NiCu4Al5 [Cm] by MACE-MPA-0 (machine-learned potential) → Voigt–Reuss–Hill shear modulus 66.61 GPa, E_VRH 168.8 GPa, Hill-averaged Poisson ratio 0.267, polycrystalline longitudinal elastic wave velocity v_l 6.228 km/s, polycrystalline transverse sound velocity 3.510 km/s, Debye temperature Θ_D from the average sound velocity 485.2 K
orthorhombic HfZrTi6N8 [Amm2, no. 38] by GFN1-xTB (tight binding) → Voigt–Reuss–Hill shear modulus 112.9 GPa, E_VRH 290.4 GPa, maximum zone-centre phonon frequency ω_max of the modelled cell 588.3 cm⁻¹, mixing enthalpy with respect to Cmmm ZrTi3N4 and Cmmm HfTi3N4 3.851 meV atom⁻¹, Hill-averaged Poisson ratio 0.286, polycrystalline longitudinal elastic wave velocity v_l 7.133 km/s
monoclinic BaNaCuO2 [C2/c, no. 15] by MACE-MPA-0 (machine-learned potential) → Voigt–Reuss–Hill shear modulus 15.19 GPa, E_VRH 41.09 GPa, maximum zone-centre phonon frequency ω_max of the modelled cell 582.0 cm⁻¹, Hill-averaged Poisson ratio 0.352, polycrystalline longitudinal elastic wave velocity v_l 3.750 km/s, polycrystalline transverse sound velocity 1.791 km/s
cubic ordered Mg2Si0.75Ge0.25 [Pm-3m, no. 221] by PET-MAD-S 1.6 (machine-learned potential) → Voigt–Reuss–Hill shear modulus 48.64 GPa, E_VRH 114.8 GPa, maximum zone-centre phonon frequency ω_max of the modelled cell 341.5 cm⁻¹, mixing enthalpy with respect to Fm-3m Mg2Ge and Fm-3m Mg2Si -0.268 meV atom⁻¹, Hill-averaged Poisson ratio 0.180, polycrystalline longitudinal elastic wave velocity v_l 7.373 km/s